Simulation summary

compound	space group	case	theory	remark	result
Hf3SSe7Zr	Cm, #8	free-standing 2D crystal, 1L nanosheet	DFT-PBE	-	valence band maximum below the vacuum level 5.7 eV
GaInSeTe	P3m1, #156	-	DFT (LDA)	doubtful: the gap is so narrow that the bands may be inverted	harmonic average of the effective mass of holes over crystal directions 0.083 m0
ScNbSi4	Amm2	-	SevenNet-l3i5 (machine-learned potential)	-	volume 16 Å^3/atom
AsGa8P6Sb	Cm, #8	-	MACE-MPA-0 (machine-learned potential)	-	bulk elastic modulus 74 GPa
In2CS	P3m1	Si substituting for In (4-fold site), under +1% of biaxial strain in the (0001) plane (on the ordered crystal's own axes), 1 in 18	WC	doubtful: it includes the strain energy of another functional's geometry	substitution energy 0.6 eV
SiWZr	Ima2, #46	-	DFT-PBEsol	-	formation enthalpy -0.5 eV atom⁻¹
CGeSi2	P-4m2, #115	(100) slab, film thickness 8.7 Å	DFT-r2SCAN	doubtful: it includes the strain energy of another functional's geometry	surface energy σ 1.0 J/m2
BrInPSn	R3m, #160	point defect V_Sn^{×}, 28-atom simulation cell, with respect to the elemental phases	DFT (LDA)	doubtful: it includes the strain energy of another functional's geometry	E_f 0.6 eV
Si2Zr	-	(110)-oriented film, ~7 Å thick	DFT-PBEsol	-	work function φ 3.2 eV
normal spinel O4SnZn2	Fd-3m, #227	-	PW91	-	formation enthalpy -1.5 eV atom⁻¹
Mo2W3	C2/m, #12	(001) slab, film thickness 10.0 Å	EAM (force field)	-	surface energy σ 2.5 J/m2
PtSSn	P213, #198	(001) slab, film thickness 12.2 Å	DFT-PBEsol	-	work function φ 4.5 eV
Cd6S3SeTe2	P3m1, #156	point defect In_Cd (site 3 of 6), 1 in every 18 substituted	DFT-PBEsol	-	cell length a 4.331 angstrom; cell length c 21.10 angstrom; average distance from the dopant site to its 4 nearest neighbors 2.657 angstrom; ΔV/V (per-atom volumes) 0.837 %
N2NbTa	P-3m1, #164	-	SevenNet-l3i5 (machine-learned potential)	-	volume 11 Å^3/atom
TaP	I41md	Nb substituting for Ta, 1 in 18	DFT-HSE06	-	calculated occupied-unoccupied gap 0.000 eV
NbS2Se2W	P3m1, #156	-	GFN1-xTB (tight binding)	-	DOS within ~0.4 eV of EF 0.538 states/eV per atom